According to r2SCAN meta-GGA, a Ge dangling bond (backed by two Ge and one O) with P in place of the Ge near the interface of HfO2 on Ge(001) (0.3 Å deep in Ge, interface 2, bottom Ge(001)/HfO2 interface) (remark: one site in one model; not checked against measurements) has a passivation reaction energy (negative if exothermic) exchanging atoms with black P and Ge (Fermi level at mid-gap of Ge) of 0.04 eV.

At the r2SCAN meta-GGA level, a Ge dangling bond (backed by two Ge and one O) with P in place of the Ge near the interface of SiO2 on Ge(001) (in the germanium, 0.6 Å away from interface 1) (remark: one site in one model; not checked against measurements) shows a passivation reaction energy (negative if exothermic) exchanging atoms with black P and Ge (Fermi level at mid-gap of Ge) of -0.41 eV.